shorted LaNiO3(001)/KNbO3(001)/LaNiO3(001) MFM stack (tetragonal P4mm ferroelectric, LaO electrode termination), 17 cation planes thick, ending in NbO2, cubic perovskite LaNiO3 strained to fit the film, started as one domain, polarity named as it started, planes counted from the interface that the polarization points away from
functional: r²SCAN+rVV10
remark: not checked against measurements; the film split into two opposed domains, so its polarization and field are only means
electronic density of states D(E_F) in cation layer 13: 0.79 per eV per cation
electronic density of states D(E_F) in cation layer 14: 0.0085 per eV per cation
electronic density of states D(E_F) in cation layer 15: 0.49 per eV per cation
electronic density of states D(E_F) in cation layer 16: 0.0056 per eV per cation
electronic density of states D(E_F) in cation layer 17: 0.48 per eV per cation

a shorted capacitor of tetragonal (P4mm) PbZr0.5Ti0.5O3 (001) between Ir(001) electrodes, 17 cation planes thick, ending in (Zr,Ti)O2, ordered alloy, fcc Ir strained to fit the film, abrupt single-domain model, planes counted from the interface that the polarization points away from
functional: r²SCAN+rVV10
remark: not checked against measurements
electronic density of states D(E_F) in cation layer 13: 0.00045 per eV per cation
electronic density of states D(E_F) in cation layer 14: 0.0019 per eV per cation
electronic density of states D(E_F) in cation layer 15: 0.031 per eV per cation
electronic density of states D(E_F) in cation layer 16: 0.034 per eV per cation
electronic density of states D(E_F) in cation layer 17: 0.11 per eV per cation